Computed values

Rb2H7P3O9 (P-1) by HSE06 => theoretical smallest direct band-gap energy Eg,dir 8.13 eV, bandgap calculated with spin–orbit coupling (SOC) 8.12 eV
BiPdTe (Pmn2_1, #31) by r2SCAN+rVV10 => Bi 6s projected DOS at the Fermi level (states/eV per Bi atom) 0.082, Bi 6p projected DOS at the Fermi level (states/eV per Bi atom) 0.41, Pd 4d projected DOS at the Fermi level (states/eV per Pd atom) 0.40, Te 5s projected DOS at the Fermi level (states/eV per Te atom) 0.048, Te 5p projected DOS at the Fermi level (states/eV per Te atom) 0.56
bismuth sulphide (R-3c, #167) by r2SCAN+rVV10 => bismuth electric field gradient (Vzz) -0.64 ×10²¹ V/m², asymmetry parameter of the electric field gradient at Bi 0.00, magnitude of the Bi quadrupole coupling constant 6.49 MHz, highest-frequency Bi NQR line 1.08 MHz, sulfur electric field gradient (Vzz) -6.07 ×10²¹ V/m², asymmetry parameter of the electric field gradient at S 0.10
LiCaAlH6 (P-31c, #163) by r²SCAN => dNN(Al–H) 1.73 Å, dNN(Li–H) 1.90 Å, dNN(Ca–H) 2.23 Å
C9H13Cl2CoNS2 (P-1) by r2SCAN+rVV10 => volume per atom 10.8 Å³/atom
PtCu2Zn5 (I4/mmm, #139) by r²SCAN => ε1 at 633 nm -12, dielectric loss factor ε″ at 633 nm wavelength 9.7
LaBi3Mn8O20 (Pm, #6) by r2SCAN+U => bulk-to-shear modulus ratio 2.05, vl 6.05 km s⁻¹, shear-wave speed cs 3.29 km s⁻¹, average sound velocity 3.67 km s⁻¹, Debye characteristic temperature 481 K, amorphous limit of the lattice thermal conductivity 1.4 W/m·K
Sc2CoZnC (P4/mmm, #123) by r²SCAN => reflectance trough wavelength 620 nm, reflectivity at the dip 40 %
Ca4In2Al (R-3m) by r²SCAN => ε1 at 633 nm -6.1, dielectric loss factor ε″ at 633 nm wavelength 17
RbHg2MnBr8 (P-1, #2) by r2SCAN+U+rVV10 => formation energy relative to the convex hull 49 meV per atom, ρ 5.36 g/cm^3, formation enthalpy with spin-orbit coupling -0.885 eV per atom
Pd4CuSn (C2/m, #12) by r²SCAN => bandgap calculated with spin–orbit coupling (SOC) 0.00 eV
SrZnUO5 (C2/c, #15) by r²SCAN => splitting of the top two valence bands 0.26 eV
Y6BSe5 (C2/m, #12) by r²SCAN => ħω_p 3.92 eV, rms band velocity at the Fermi level 6.05 ×10⁵ m/s, product of resistivity and mean free path 20.2 ×10⁻¹⁶ Ω m², smallest intraband plasma frequency 3.81 eV, ωp,max 4.05 eV, product of bulk resistivity and mean free path (ρ0λ) along the optimal axis 18.2 ×10⁻¹⁶ Ω m²
LaCo2SbAs (P4/nmm) by r²SCAN => n(Sb 5s) per atom summed over filled states 1.5, centre of gravity of the occupied Sb 5s states with respect to the Fermi energy -10.08 eV, n(Sb 5p) per atom summed over filled states 3.7, centre of gravity of the occupied Sb 5p states with respect to the Fermi energy -3.57 eV, n(As 4s) per atom summed over filled states 1.5, centre of gravity of the occupied As 4s states with respect to the Fermi energy -11.57 eV
β-iron(II) sulphate by r2SCAN+U shifted to the HSE06 gap => real part of the refractive index for E ∥ a at 589 nm 1.71, b-axis refractive index at 589 nm 1.72, index of refraction along c at a wavelength of 589 nm 1.72
ZrPdZnAl (F-43m) by r²SCAN => shear modulus G 35.5 GPa, tensile modulus 98.1 GPa, Poisson's ratio 0.38, ρ 7.34 g/cm^3, bulk modulus 139 GPa, universal anisotropy index A^U 2.0
Ba2AcMoO6 (P2_1/c, #14) by r2SCAN+U => conduction-band effective mass 1.00 m0
RbLiMnI4 (I-4) by r2SCAN+U+rVV10 => conduction-band density-of-states effective mass 1.6 m0, 300 K effective density of conduction-band states NC 5e+19 cm^-3, energy separation to the next conduction band of the same spin 0.14 eV, valence-band hole effective mass 15 m0, hole density-of-states effective mass 9.4 m0, VB effective density of states at 300 K 7.2e+20 cm^-3
Cs3Cu2MnCl8 (P2_1/m, #11) by r2SCAN+U+rVV10 => spontaneous magnetization 0.12 T, Fermi-level spin polarization 100 %
filled skutterudite LaFe4P12, 57Fe Mössbauer effect by r²SCAN => δIS (Fe, rel. to α-Fe) 0.03 mm/s, Fe quadrupole splitting 0.35 mm/s, iron electric field gradient (Vzz) 2.13 ×10²¹ V/m², asymmetry parameter of the electric field gradient at Fe 0.00
Hf2ZrAu4Sn4 (I-42m) by r2SCAN + spin-orbit coupling => spin splitting of the valence band 6 meV, α (VB spin splitting) 0.35 eV Å, conduction-band spin splitting 15 meV, spin-splitting parameter α of the conduction band 0.21 eV Å
SrNiRuP2 (I-4m2, #119) by r²SCAN => average atomic basin volume of strontium from Bader analysis 18.5 Å^3, average atomic basin volume of nickel from Bader analysis 12.1 Å^3, average atomic basin volume of ruthenium from Bader analysis 16.9 Å^3, average atomic basin volume of phosphorus from Bader analysis 20.6 Å^3
Ba3Ir2O7 (I4/mmm) by r²SCAN => magnetic moment 0.00 μ_B/atom
high-temperature cubic Ni3Sn, 119Sn Mössbauer effect by r²SCAN => δIS (Sn, rel. to CaSnO3 or SnO2) 1.28 mm/s, Sn quadrupole splitting 0.00 mm/s